{"formula": "MnPt7(111) surface", "sg": "Fm-3m", "xc": "DFT (r2SCAN)", "γ_surf [J/m2]": 1.68}
{"formula": "SiSe", "sg": "Pnma", "case": "(101) surface", "xc": "r²SCAN+rVV10", "γ_surf [J/m2]": 0.15}
{"formula": "LiCu6", "sg": "R-3", "case": "(11-20) surface", "xc": "DFT (r2SCAN)", "γ_surf [J/m2]": 1.47}
{"formula": "CaMg4Ir", "sg": "Pmma", "case": "(001) surface", "xc": "DFT (r2SCAN)", "γ_surf [J/m2]": 0.80}
{"formula": "LiBa3Zr5Ta3O21(201) surface", "sg": "Cmc21", "xc": "DFT (r2SCAN)", "γ_surf [J/m2]": 1.21}
{"formula": "Ti3B4(001) surface", "sg": "Immm", "xc": "DFT (r2SCAN)", "γ_surf [J/m2]": 2.32}
{"formula": "CaBi4O9", "sg": "P2/c", "case": "(11-1) surface", "xc": "r²SCAN+rVV10", "γ_surf [J/m2]": 0.77}
{"formula": "Ti4Fe(100) surface", "sg": "I4/m", "xc": "DFT (r2SCAN)", "γ_surf [J/m2]": 2.02}
{"formula": "ordered In0.5Ga0.5Bi(001) surface", "sg": "P-4m2", "xc": "r²SCAN+rVV10", "γ_surf [J/m2]": 0.31}
{"formula": "Bi2ScS4Br(20-3) surface", "sg": "C2/m", "xc": "r²SCAN+rVV10", "γ_surf [J/m2]": 0.34}
{"formula": "Fe7Ni2(11-20) surface", "sg": "P-3m1", "xc": "DFT (r2SCAN)", "γ_surf [J/m2]": 2.38}
{"formula": "4H-metallic silver(20-21) surface", "xc": "DFT (r2SCAN)", "γ_surf [J/m2]": 0.98, "expt.": "Ag (Fm-3m): mean surface energy = 1.1 J/m² (at the melting point)"}
{"formula": "ilmenite-type potassium metaantimonate(0001) surface", "xc": "r²SCAN+rVV10", "γ_surf [J/m2]": 0.38}
{"formula": "Lu2ZrO5(120) surface", "sg": "P-1", "xc": "DFT (r2SCAN)", "γ_surf [J/m2]": 0.98}
{"formula": "ditantalum boride(001) surface", "sg": "I4/mcm", "xc": "DFT (r2SCAN)", "γ_surf [J/m2]": 3.02}
{"formula": "CuScSnS3(130) surface", "sg": "Cmc21", "xc": "DFT (r2SCAN)", "γ_surf [J/m2]": 0.39}
{"formula": "copper magnesium tin selenide(001) surface", "sg": "I-42m", "xc": "DFT (r2SCAN)", "γ_surf [J/m2]": 0.28}
{"formula": "RbLi2BO3(011) surface", "sg": "Pnma", "xc": "r²SCAN+rVV10", "γ_surf [J/m2]": 0.59}
{"formula": "Y2Mn2O7(111) surface", "sg": "Fd-3m", "xc": "r²SCAN+U", "remark": "may be polar", "γ_surf [J/m2]": 1.46}
{"formula": "Li5Ga6(021) surface", "sg": "Cmmm", "xc": "DFT (r2SCAN)", "γ_surf [J/m2]": 0.58}
{"formula": "MgZn4S5", "sg": "I-4", "case": "(210) surface", "xc": "DFT (r2SCAN)", "γ_surf [J/m2]": 0.57}
{"formula": "BiTiNbO6(012) surface", "sg": "P1", "xc": "r²SCAN+rVV10", "γ_surf [J/m2]": 1.01}
{"formula": "chalcopyrite lithium gallium ditelluride(102) surface", "sg": "I-42d", "xc": "r²SCAN+rVV10", "γ_surf [J/m2]": 0.46}
{"formula": "LiSrIn4", "sg": "Immm", "case": "(103) surface", "xc": "DFT (r2SCAN)", "γ_surf [J/m2]": 0.67}
{"formula": "In4AsP3", "sg": "Amm2", "case": "(100) surface", "xc": "DFT (r2SCAN)", "γ_surf [J/m2]": 0.68}
{"formula": "TaNb12Al3(122) surface", "sg": "Pmmm", "xc": "DFT (r2SCAN)", "γ_surf [J/m2]": 2.32}
{"formula": "Hf6NiBi2(11-21) surface", "sg": "P-62m", "case": "no spin", "xc": "DFT (r2SCAN)", "γ_surf [J/m2]": 1.58}
{"formula": "SrLaMnSbO6(111) surface", "sg": "Pc", "xc": "r²SCAN+U", "γ_surf [J/m2]": 1.26}
{"formula": "AgZnGaTe3", "sg": "P-4", "case": "(103) surface", "xc": "r²SCAN+rVV10", "remark": "may be polar", "γ_surf [J/m2]": 0.45}
{"formula": "ordered In0.5Al0.5P(100) surface", "sg": "P-4m2", "xc": "DFT (r2SCAN)", "γ_surf [J/m2]": 0.87}
{"formula": "ScHf2NbCo8(10-11) surface", "sg": "R3m", "xc": "DFT (r2SCAN)", "γ_surf [J/m2]": 2.38}
{"formula": "CaTi2O5", "sg": "Cmcm", "case": "(041) surface", "xc": "DFT (r2SCAN)", "γ_surf [J/m2]": 0.96}